Computed values

bare Si(100), with buckled dimers (p(2×2)), etch step NF3(g) → F (on 1 Si) + NF2 (on 1 Si) (NF3 breaking its N-F bond), 1.18 nm² cell by transition-state theory on HSE06-D3(BJ)//r²SCAN+rVV10 (remark: not checked against measurements) -> log10 of the rate per vacant site in s⁻¹ for barrier crossing from the gas phase, 1 Torr and 25 °C -1.9, log10 of the rate per vacant site in s⁻¹ for barrier crossing from the gas phase, 1 Torr and 250 °C -0.3, log10 of the rate per vacant site in s⁻¹ for barrier crossing from the gas phase, 1 Torr and 600 °C 0.8, common logarithm of the elementary-step rate constant in s⁻¹ at 25 °C, referenced to the adsorbed state 6.9, common logarithm of the elementary-step rate constant in s⁻¹ at 250 °C, referenced to the adsorbed state 9.3
SiO2 (amorphous) with 2.1 × 10¹⁴ OSiMe3/cm² and 2.1 × 10¹⁴ OH/cm², etch step (*O)3Si(OH) + HCl(g) → (*O)2SiCl(OH) + *OH (HCl breaking the Si-O back bond), reacting Si initially has O nearest neighbors at 1.61, 1.61, 1.62 and 1.65 Å and loses its bond to the one at 1.65 Å, 1.45 nm² cell by transition-state theory on HSE06-D3(BJ)//r²SCAN+rVV10 (remark: r2SCAN+rVV10 missed its lab check on barriers; one patch of a glass that a learned potential made; one site of one small amorphous model; the reference surface relaxed to a lower form) -> base-10 logarithm of the reaction rate in s⁻¹ per unoccupied site, starting from the gaseous reactant at 1 Torr and 25 °C -28.7, base-10 logarithm of the reaction rate in s⁻¹ per unoccupied site, starting from the gaseous reactant at 1 Torr and 250 °C -15.5, base-10 logarithm of the reaction rate in s⁻¹ per unoccupied site, starting from the gaseous reactant at 1 Torr and 600 °C -8.4, decadic logarithm of the barrier-crossing rate constant in s⁻¹ from the adsorbed state at 25 °C -23.6, decadic logarithm of the barrier-crossing rate constant in s⁻¹ from the adsorbed state at 250 °C -8.3, decadic logarithm of the barrier-crossing rate constant in s⁻¹ from the adsorbed state at 600 °C -0.3